Simulation summary

With r2SCAN + T-matrix and Boltzmann transport, we obtain for a vacancy on the O sublattice of monoclinic Ga2O3 (O site (CN = 3, two octahedral Ga neighbors), charge state 0, defect density 1e20 cm^-3) (remark: this method missed its lab check; a lower structure may have been missed; this charge state may not be the stable one) a mean defect scattering rate of 1.5 THz phonons of 190 ns⁻¹, a mean defect scattering rate of 2 THz phonons of 26 ns⁻¹, a mean defect scattering rate of 3 THz phonons of 20 ns⁻¹, a mean defect scattering rate of 4 THz phonons of 47 ns⁻¹ and a mean defect scattering rate of 6 THz phonons of 53 ns⁻¹.
With r2SCAN + T-matrix and Boltzmann transport, we obtain for germanium on the carbon site in 4H-SiC (polytype: 4H, site: C (hexagonal), charge: +1, unpaired electrons: 1, defect conc.: 1E20/cm³, free-carrier scattering: not included) (remark: this method missed its lab check on dopants that give free carriers; the defect's scattering is probably a little low; leaves out scattering by the defect's spin or reorientation; rough, as its electronic state depends on the k-points) a mean defect scattering rate of 2 THz phonons of 1.2 ns⁻¹, a mean defect scattering rate of 3 THz phonons of 9.1 ns⁻¹, a mean defect scattering rate of 4 THz phonons of 77 ns⁻¹, a mean defect scattering rate of 6 THz phonons of 230 ns⁻¹, a mean defect scattering rate of 8 THz phonons of 170 ns⁻¹ and a mean defect scattering rate of 12 THz phonons of 120 ns⁻¹.
Calculations on Ni on Ga's site in zinc-blende GaAs (F-43m) (charge -1, 2 unpaired electrons, no free-carrier scattering, 1e20 defects/cm³) with r2SCAN + T-matrix and Boltzmann transport (remark: this method missed its lab check on dopants that give free carriers; the defect's scattering is probably a little low; leaves out scattering by the defect's spin or reorientation) yield a mean defect scattering rate of 0.5 THz phonons of 0.26 ns⁻¹, a mean defect scattering rate of 1 THz phonons of 11 ns⁻¹, a mean defect scattering rate of 1.5 THz phonons of 160 ns⁻¹, a mean defect scattering rate of 2 THz phonons of 44 ns⁻¹, a mean defect scattering rate of 3 THz phonons of 32 ns⁻¹ and a mean defect scattering rate of 4 THz phonons of 7.3 ns⁻¹.
With r2SCAN + T-matrix and Boltzmann transport, we obtain for a vacancy on the O sublattice of Ga1 In1 O4 Zn1 (R3m) (ordered configuration, Ga3Zn1-coordinated O site, defect charge +2, 1×10²⁰ defects per cm³, scattering by free carriers not included) (remark: this method missed its lab check on dopants that give free carriers; the defect's scattering is probably a little low; the change in the bonds probably reaches beyond the atoms calculated; the real, disordered material conducts heat much less well; a lower structure may have been missed; this charge state may not be the stable one) a mean defect scattering rate of 0.5 THz phonons of 0.035 ns⁻¹, a mean defect scattering rate of 1 THz phonons of 0.52 ns⁻¹, a mean defect scattering rate of 1.5 THz phonons of 2.6 ns⁻¹, a mean defect scattering rate of 2 THz phonons of 8.4 ns⁻¹, a mean defect scattering rate of 3 THz phonons of 68 ns⁻¹ and a mean defect scattering rate of 4 THz phonons of 85 ns⁻¹.
Calculations on germanium on the magnesium site in Mg1 O1 (defect charge +2, concentration 1e20 cm⁻³, carrier-phonon scattering not included) with PBEsol (partly with r2SCAN force constants) + T-matrix and Boltzmann transport (remark: the same calculation in r2SCAN missed its lab check on dopants that give free carriers; the defect's scattering is probably a little low) yield a mean defect scattering rate of 2 THz phonons of 0.58 ns⁻¹, a mean defect scattering rate of 3 THz phonons of 3.6 ns⁻¹, a mean defect scattering rate of 4 THz phonons of 19 ns⁻¹, a mean defect scattering rate of 6 THz phonons of 160 ns⁻¹, a mean defect scattering rate of 8 THz phonons of 100 ns⁻¹ and a mean defect scattering rate of 12 THz phonons of 140 ns⁻¹.